At the LDA level, YIn3 intermetallic (Pm-3m) (using the YTl3 cell parameters) shows a νH of 0.290, an aggregate compressional wave velocity VP of 3.330 km s⁻¹, a S-wave velocity of the polycrystalline material of 1.810 km s⁻¹ and an elastic Debye temperature θD of 206.5 K.

According to PBE, RuCoNiSi6 (ruthenium cobalt nickel silicide) (P3m1) (remark: doubtful: it includes the strain energy of another functional's geometry) has a formation energy from the elements of -0.36 eV per atom.

According to LDA, InBP2 (R3m) (under biaxial strain of -1.5% in the (10-10) plane) has a density of electronic states g(E) within roughly 0.2 eV on either side of the Fermi level of 0.080 states/eV per atom.

At the PBEsol level, CdCePd intermetallic (P-62m) (using the MgCePd cell parameters) (remark: doubtful) shows a net magnetic moment μ of 0.20 μB/atom.

According to r2SCAN, Sn2TeS (P4/mmm) has an elastic constant C44 of 15.98 GPa, a νH of 0.252, an aggregate compressional wave velocity VP of 3.907 km s⁻¹, a S-wave velocity of the polycrystalline material of 2.251 km s⁻¹ and an elastic Debye temperature θD of 242.9 K.

At the WC level, TiRh intermetallic (P-6m2) shows a density of electronic states g(E) within roughly 0.2 eV on either side of the Fermi level of 1.447 states/eV per atom and a mean magnitude of the group velocity on the Fermi surface of 2.672 10⁵ m/s.

At the PBEsol level, InPtAgGa intermetallic (F-43m) (using the MgPtAgGa cell parameters) shows a density of electronic states g(E) within roughly 0.2 eV on either side of the Fermi level of 0.322 states/eV per atom and a mean magnitude of the group velocity on the Fermi surface of 7.076 10⁵ m/s.

According to LDA, PtS2 (platinum sulfide) (P-3m1) (under biaxial strain of -1% in the (0001) plane) has a frequency of the lowest Γ-point optical mode (negative values denote imaginary frequencies) of 301.6 1/cm.

Measurements on unstrained Pt (Fm-3m) find a density of 21.45 g/cm³ (pure). According to PBE, Pt (Fm-3m) (-0.5% biaxial strain in the (001) plane) has a ρ of 20.80 g cm⁻³, a mean nearest-neighbor separation of 2.791 Å, a minimum first-shell coordination distance d_min of Pt of 2.791 Å, a first-shell Pt bond distance (max.) of 2.809 Å and a strain component in the direction normal to (001) of 0.748 %.

At the HSE06 level, BaSrO4 (I422) shows a theoretical bandgap energy of 4.09 eV.

At the HSE06 level, rocksalt NdS (uniaxial strain ∥ [001]: -2.4%) shows a net magnetic moment μ of 1.55 μB/atom.

At the rev-vdW-DF2 level, Ca3SnI8 (calcium tin iodide) (P3m1) (under biaxial strain of +1% in the (0001) plane) (remark: doubtful) shows a hole eff. mass (directional harmonic avg.) of 2.352 mₑ.